DFT results

- purple plague (Al2Au), (111) slab, 13.9-Å-thick slab: DFT (LDA) DOS near E_F (about ±0.2 eV) 0.442 states/eV per atom
- HfZrSnS6 [P3m1], neutral Hf interstitial, 36-atom cell: PBE+D3(BJ) maximum host-atom displacement 2.796 angstrom
- ordered In0.5Ga0.5N [#115]: PET-MAD-S 1.6 (machine-learned potential) atomic volume 13.4 Å^3/atom
- alpha-cristobalite germanium(IV) oxide [#92]: HSE06@PBE calculated band gap 5.42 eV; vs measured: GeO2 (rutile, P42/mnm): band gap 4.68 eV
- Fe6AlAsN2 [I-42m]: DFT (PBE) net magnetic moment μ 0.45 μ_B/atom
- alpha-Ga2O3 [R-3c], (10-11) surface, 6.3 Å film: DFT (PBE) VBM depth below vacuum 7.60 eV
- In2Ga3AlSb6 [#156], neutral V_In defect (site 1 of 2), 36-atom simulation cell: DFT (PBE) (remark: doubtful: the moment doesn't fit the electron count, so bands are partly filled on this k-mesh) total spin magnetic moment of the cell 0.527 μB, maximum local spin moment 0.053 μB
- InGaAlAs3 [Imm2], (100) surface, 4.1 Å film: HSE06@PBE electron affinity χ 3.40 eV